DFT results

## an interstitial O2 molecule in amorphous In-Ga-Zn oxide (In:Ga:Zn = 2:1:3), at a site beside a void where it rests at charge 0 as a triplet O2 molecule, with O bonded to Zn at 2.15 Å, and O bonded to no metal, Fermi level at the conduction band minimum, against O2 gas
HSE06 (relaxed in HSE06) results
remark: a learned potential made the glass; not checked against measurements, and a related check on crystals missed; without dispersion; one site in one model
formation energy (charge 0): 1.49 eV
formation energy (charge -1): 0.77 eV
formation energy (charge -2): 0.74 eV

## atomic Al adsorbed on Al/Co-terminated CoAl(110)
rev-vdW-DF2 results
remark: this method missed its lab check
formation energy (against Al(s)): -0.56 eV

## Mo(HBr)(NH) adsorbed on the Mo/N-terminated (001) surface of β-Mo2N
RPBE//rev-vdW-DF2 results
remark: the same calculation in rev-vdW-DF2 missed its lab check
formation energy (against Mo(s), HBr(g), NH3(g) and H2(g)): 1.32 eV

## PH adsorbed on Si-terminated IrSi(011) (axes b < a < c)
optB88-vdW//rev-vdW-DF2 results
remark: the same calculation in rev-vdW-DF2 missed its lab check
formation energy (against PH3(g) and H2(g)): -1.15 eV

## CH3CHCHC adsorbed on Ru(10-15)
r2SCAN+rVV10//rev-vdW-DF2 results
remark: the same calculation in rev-vdW-DF2 missed its lab check
formation energy (against CH4(g) and H2(g)): 2.48 eV

## interstitial O2 in amorphous In-Ga-O (In:Ga = 1:5), at a site beside a void where it rests at charge 0 as a triplet O2 molecule, with O bonded to no metal, and O bonded to no metal, Fermi level at the conduction band minimum, against O2 gas
HISS results
remark: a learned potential made the glass; not checked against measurements, and a related check on crystals missed; without dispersion; one site in one model
formation energy (charge 0): 0.78 eV
formation energy (charge -1): -0.69 eV

## F on O's site in amorphous InGaZnO4, at an O site originally bonded to Ga at 2.02 Å, In at 2.11 Å, In at 2.16 Å, In at 2.29 Å, Fermi level at the conduction band minimum, against ½F2 and ½O2
HSE06 (relaxed in HSE06) results
remark: a learned potential made the glass; not checked against measurements; one site in one model
formation energy (charge +1): -0.97 eV
formation energy (charge -1): 1.83 eV

## near-interfacial H_i defect in an a-Al2O3/a-In3GaZn2O8 stack, 3.2 Å into the amorphous Al2O3 from interface 1, bonded to 1 O at charge +1, bonded to 3 Al at charge -1, Fermi level at the VBM of amorphous In3GaZn2O8, against H2 molecules
HSE06 hybrid DFT results
remark: one site in one model; not checked against measurements
formation energy (charge +1): -2.81 eV
formation energy (charge 0): 2.58 eV
formation energy (charge -1): 4.81 eV

## N on O's site in amorphous In-Ga oxide (In:Ga = 1:1), mean over sites, Fermi level at the conduction band minimum, against ½N2 and ½O2
DD-PBE0 results
remark: a learned potential made the glass; not checked against measurements, and a related check on crystals missed; a single hole may be bound too weakly
formation energy (charge 0): 4.69 eV

## interstitial chlorine in amorphous indium zinc oxide (In:Zn = 1:1), at a site where it rests at charge -1 as a chloride ion, with Cl bonded to In at 2.41 Å, Zn at 2.61 Å, Zn at 2.80 Å, Fermi level at the conduction band minimum, against ½Cl2
HSE06 hybrid DFT results
remark: a learned potential made the glass; not checked against measurements; one site in one model
formation energy (charge -1): -0.85 eV

## interstitial F in amorphous In-Ga-Zn oxide (In:Ga:Zn = 3:1:2), at a site where it rests at charge -1 as a fluoride ion, with F bonded to Zn at 1.96 Å, In at 2.20 Å, In at 2.54 Å, Fermi level at the conduction band minimum, against ½F2
DD-PBE0 results
remark: a learned potential made the glass; not checked against measurements; one site in one model
formation energy (charge -1): -3.43 eV

## CH3CCHCCH3 on Al-terminated RuAl(100)
rev-vdW-DF2 results
remark: this method missed its lab check
formation energy (against CH4(g) and H2(g)): 4.53 eV

## O-site Cl dopant in amorphous InGaZnO (In/Ga/Zn = 3/2/1), at an O site originally bonded to Zn at 2.01 Å, In at 2.04 Å, In at 2.10 Å, Fermi level at the conduction band minimum, against ½Cl2 and ½O2
HSE06 hybrid DFT results
remark: a learned potential made the glass; not checked against measurements; one site in one model
formation energy (charge +1): 0.99 eV

## Sc(cyclo[CCHCHCHCH]) adsorbed on Al/Sc-terminated Al3Sc(111)
rev-vdW-DF2 results
remark: this method missed its lab check
formation energy (against Sc(s), CH4(g) and H2(g)): 4.12 eV

## SiBrI2 on the silicon-terminated (021) surface of C49-phase TiSi2 (lattice parameters a < c < b)
optB88-vdW//rev-vdW-DF2 results
remark: the same calculation in rev-vdW-DF2 missed its lab check; the surface itself rearranges; an adsorbate has partly split; some starts fell apart, so it may be short-lived
formation energy (against HBr(g), SiH4(g), HI(g) and H2(g)): -3.50 eV

## SiH3SiH2SiH2 adsorbed on tetragonal MoSi2(110) with mixed Mo/Si termination
rev-vdW-DF2 results
remark: this method missed its lab check; a bond is so stretched that an adsorbate may be little more than its pieces
formation energy (against SiH4(g) and H2(g)): -2.99 eV

## CH2NCH adsorbed on Si-terminated CoSi2(111)
r2SCAN+rVV10//rev-vdW-DF2 results
remark: the same calculation in rev-vdW-DF2 missed its lab check
formation energy (against CH4(g), NH3(g) and H2(g)): 3.09 eV

## N on O's site in amorphous In-Ga-Zn oxide (In:Ga:Zn = 1:1:4), at an O site originally bonded to Zn at 1.99 Å, Zn at 2.03 Å, Zn at 2.04 Å, Zn at 2.09 Å, Fermi level at the conduction band minimum, against ½N2 and ½O2
DD-PBE0 results
remark: a learned potential made the glass; not checked against measurements, and a related check on crystals missed; one site in one model
formation energy (charge +1): 6.00 eV
formation energy (charge -1): 3.22 eV

## NH2NH on (CH3)3CN/Mo(110) at a precoverage of 1.7 (CH3)3CN/nm², 1.75 nm² cell
r2SCAN+rVV10//rev-vdW-DF2 results
remark: the same calculation in rev-vdW-DF2 missed its lab check on clean surfaces
formation energy (against NH3(g) and H2(g)): -0.28 eV

## ZrCp adsorbed on Si-terminated ZrSi2(021) (axes c < a < b)
RPBE//rev-vdW-DF2 results
remark: the same calculation in rev-vdW-DF2 missed its lab check
formation energy (against Zr(s), CH4(g) and H2(g)): 3.96 eV

## interstitial fluorine in amorphous indium zinc oxide (In:Zn = 5:1), at a site where it rests at charge -1 as a fluoride ion, with F bonded to In at 2.21 Å, In at 2.32 Å, In at 2.36 Å, Fermi level at the conduction band minimum, against ½F2
r2SCAN meta-GGA results
remark: a learned potential made the glass; not checked against measurements; one site in one model
formation energy (charge -1): -3.04 eV

## AlCp adsorbed on Al/Rh-terminated RhAl(110)
RPBE//rev-vdW-DF2 results
remark: the same calculation in rev-vdW-DF2 missed its lab check
formation energy (against AlCp(g)): -2.41 eV
formation energy (against Al(s), CH4(g) and H2(g)): 4.81 eV

## Ti(NH)Br2 on N/Ti-terminated TiN(100)
RPBE//rev-vdW-DF2 results
remark: the same calculation in rev-vdW-DF2 missed its lab check
formation energy (against Ti(s), HBr(g), NH3(g) and H2(g)): -3.91 eV

## atomic C adsorbed on Si-terminated MnP-type RhSi(011) (axes b < a < c)
RPBE//rev-vdW-DF2 results
remark: the same calculation in rev-vdW-DF2 missed its lab check
formation energy (against CH4(g) and H2(g)): 3.13 eV

## one Cl atom replacing one O atom in amorphous Ga-Zn oxide (Ga:Zn atomic ratio 1:1), at an O site originally bonded to Ga at 1.83 Å, Ga at 1.88 Å, Zn at 1.99 Å, Fermi level at the conduction band minimum, against ½Cl2 and ½O2
HSE06 hybrid DFT results
remark: a learned potential made the glass; not checked against measurements; one site in one model; includes a lasting rearrangement of the glass
formation energy (charge +1): 2.69 eV

## CHCHCH2O adsorbed on Co(0001)
RPBE//rev-vdW-DF2 results
remark: the same calculation in rev-vdW-DF2 missed its lab check
formation energy (against CH4(g), H2O(g) and H2(g)): 4.68 eV

## interstitial oxygen in amorphous indium zinc oxide (In:Zn = 1:5), at a site where it rests at charge 0 as a peroxide ion, with O bonded to In at 2.16 Å, In at 2.21 Å, and O bonded to Zn at 1.97 Å, Zn at 2.00 Å, Fermi level at the conduction band minimum, against ½O2
HSE06 hybrid DFT results
remark: a learned potential made the glass; not checked against measurements, and a related check on crystals missed; a single hole may be bound too weakly; one site in one model; a lower form of another sort isn't counted
formation energy (charge -1): 0.25 eV

## one Cl atom replacing one O atom in amorphous In-Ga oxide (In:Ga atomic ratio 3:1), at an O site originally bonded to Ga at 1.84 Å, Ga at 1.88 Å, In at 2.18 Å, Fermi level at the conduction band minimum, against ½Cl2 and ½O2
DD-PBE0 results
remark: a learned potential made the glass; not checked against measurements; one site in one model
formation energy (charge +1): 2.57 eV

## interstitial F in a non-crystalline In-Ga-Zn mixed oxide (In:Ga:Zn = 2:1:2 by moles of metal), at a site where it rests at charge -1 as a fluoride ion, with F bonded to Zn at 2.06 Å, In at 2.10 Å, Zn at 2.14 Å, Fermi level at the conduction band minimum, against ½F2
HSE06 (relaxed in HSE06) results
remark: a learned potential made the glass; not checked against measurements; one site in one model; includes a lasting rearrangement of the glass
formation energy (charge -1): -2.84 eV

## SiN(C(CH3)(NCH3))(CH3) adsorbed on Ni(111)
rev-vdW-DF2 results
remark: this method missed its lab check
formation energy (against CH4(g), NH3(g), SiH4(g) and H2(g)): 2.22 eV

## Rh(C2H4)(PF3)2* on Rh(111)
r2SCAN+rVV10//rev-vdW-DF2 results
remark: the same calculation in rev-vdW-DF2 missed its lab check; the slab's lower magnetic state isn't used
formation energy (against Rh(s), CH4(g), HF(g), PH3(g) and H2(g)): -4.51 eV

## Ta(CH3)2Cl2 on Al-terminated Al3Ta(110)
RPBE//rev-vdW-DF2 results
remark: the same calculation in rev-vdW-DF2 missed its lab check
formation energy (against Ta(s), CH4(g), HCl(g) and H2(g)): -0.50 eV